First-principles data

ordered Cd0.5Hg0.5Te (11-20) (P3m1), 4.6 Å thick
functional: DFT (r2SCAN)
electron affinity (EA): 3.38 eV

KMnFeAs2 (Cmme)
functional: DFT (PBE)
density of states within about 0.4 eV of the Fermi energy: 0.616 states/eV per atom
spin polarisation near the Fermi level: -31.82 %
highest spin moment of any atom: 1.797 μ_B

ordered GaSe0.75S0.25 (Imm2), neutral gallium vacancy defect (Vac_Ga) (site 1 of 4), 32-atom cell, chemical potentials of the pure elements
functional: PBE+D3(BJ)
formation energy: 2.32 eV

Mg3NH3 (Pm-3m), neutral nitrogen vacancy defect (Vac_N), 56-site supercell
functional: DFT (PBEsol)
theoretical largest eigenvalue gap in the neighborhood of the Fermi level: 2.189 eV
theoretical energy gap between occupied and unoccupied states: 0.000 eV

Al2Ru (I4/mmm), neutral aluminum vacancy defect (Vac_Al), 27-atom supercell, Al-rich conditions
functional: SevenNet-l3i5 (machine-learned potential)
formation energy: 1.61 eV

LaYTaNbO8 (C2)
functional: MACE-MPA-0 (machine-learned potential)
average volume per atom: 13.5 Å³/atom

ordered Ga1.5Al0.5NP (Cm)
functional: DFT (PBEsol)
remark: doubtful: the gap is so narrow that the bands may be inverted
directionally averaged hole effective mass (harmonic mean): 0.452 m₀

TiVO4 (Cmmm)
functional: PET-OMat-S (machine-learned potential)
average volume per atom: 10.5 Å³/atom

Hg3CdZn2Te6 (0 1 0) (Cm), 20.1 Å thick
functional: hybrid DFT (HSE06)
theoretical Eg (direct): 1.288 eV

Al2NiCo (I4/mmm)
functional: PET-OMat-S (machine-learned potential)
ΔEf: -0.61 eV/atom

Ti3S5Se, neutral sulfur vacancy defect (Vac_S) (site 2 of 5) in a sheet, 27-site supercell
functional: RPBE
remark: doubtful
work function: 5.27 eV

Al2In2P2AsSb (Pm)
functional: revTPSS
theoretical band gap: 0.54 eV

Sn5SiGe6 (P31m)
functional: PET-OMat-S (machine-learned potential)
Hill-averaged shear modulus GH: 33.08 GPa
E_Hill: 81.13 GPa
ω_max(Γ) of the simulation cell: 344.0 cm^-1
formation energy referenced to the P63mc phases of SiGe and SnGe: 10.61 meV atom⁻¹

ordered In0.5Al0.5N (0 1 0) (Pmc21), 11.6 Å thick
functional: DFT (PBE)
electron affinity (EA): 4.19 eV

β-tin nitride (0001), 6.9 Å thick
functional: PET-OMAD-S (machine-learned potential)
surface energy σ: 1.32 J/m2

Zn2PdAu (Fm-3m)
functional: PET-OMat-S (machine-learned potential)
average volume per atom: 15.3 Å³/atom

BiSbS3 (C2/m)
functional: PET-OMAD-S (machine-learned potential)
remark: doubtful: it includes the strain energy of another functional's geometry
ΔEf: -0.27 eV/atom

C2As2Te (P-3m1), sulfur-on-tellurium substitution (S_Te), site fraction 1/7
functional: r2SCAN+D3(BJ)
remark: doubtful
ΔE_sub: -0.68 eV

SnCuO2 (P4mm)
functional: r2SCAN+rVV10
remark: doubtful: it relaxed to a cell whose proportions differ from the given one's by over 8%
ΔEf: -0.96 eV/atom

Hf8N5 (P-4m2), neutral Hf vacancy (site 4 of 4), 26-atom cell, N-rich
functional: PET-MAD-S 1.6 (machine-learned potential)
formation energy: 1.10 eV

ceria (CeO2), lanthanum-on-cerium substitution (La_Ce), with 25% lanthanum
functional: PBE+D3
remark: doubtful
net magnetic moment of the simulation cell (spin only): 0.000 μ_B
highest spin moment of any atom: 0.000 μ_B

ordered AlAs0.25P0.75 (P-43m), neutral aluminum on the phosphorus site (Al_P), 32-site supercell
functional: DFT (PBEsol)
remark: doubtful: the moment doesn't fit the electron count, so bands are partly filled on this k-mesh
net magnetic moment of the simulation cell (spin only): 1.702 μ_B
highest spin moment of any atom: 0.172 μ_B

ordered ZnTe0.5Se0.5 (P-4m2), neutral tellurium vacancy defect (Vac_Te), 32-atom cell, chemical potentials of the pure elements
functional: DFT (PBEsol)
formation energy: 2.86 eV

NiCoSi4 (R-3m), (11-20) surface, 5.7 Å film
functional: DFT (PBE)
surface energy σ: 1.57 J/m2